{"formula": "MoSe2", "case": "sheet", "xc": "AM05", "ionization potential [eV]": 5.33}
{"formula": "CuZnCrF6", "sg": "P-31c", "xc": "PBE+U", "formation energy [eV/atom]": -2.42}